First-principles data

Formula & Space group & Functional & Result & measured \\
\hline
Sr$_3$SbI$_3$ & Pm$\bar{3}$m & r²SCAN+rVV10 & density 4.35 g/cm³; energy above competing phases 9 meV/atom; cohesive energy 3.61 eV/atom & - \\
LuPtP & P$\bar{6}$m2 & r2SCAN & density 12.22 g/cm³; cohesive energy 5.88 eV/atom; states at Fermi level 0.324 per eV per atom & - \\
BaSrNH & P3m1 & r²SCAN+rVV10 & density 4.69 g/cm³; energy above competing phases 13 meV/atom; cohesive energy 3.59 eV/atom & - \\
KMgBO$_3$ & C2/m & r²SCAN+rVV10 & density 2.35 g/cm³; energy above competing phases 72 meV/atom; cohesive energy 5.53 eV/atom & KMgBO3 (P213): density = 2.543 g/cm³ (powder, X-ray density, X-ray diffraction) \\